Simulation summary

C16H10Se4 [P21/c] | r²SCAN+rVV10 | distance to the next valence band: 0.00 eV
NdBrF2 [R-3m] | r²SCAN+rVV10 | distance to the next valence band: 0.00 eV
C14H6Ag2N2O10U [P-1] | r²SCAN+rVV10 | distance to the next valence band: 0.00 eV
Li2Mg5H12 [C2/m] | DFT-r2SCAN | distance to the next valence band: 0.37 eV
KScIn2Cl6 [R-3] | r²SCAN+rVV10 | distance to the next valence band: 0.03 eV
orthorhombic CsPbCl3 [Pnma] | r²SCAN+rVV10 | distance to the next valence band: 0.61 eV
LiAcRuH6 [P-6m2] | DFT-r2SCAN | distance to the next valence band: 0.89 eV
Cs3Tl2I3Br2 [I4/mmm] | r²SCAN+rVV10 | distance to the next valence band: 0.00 eV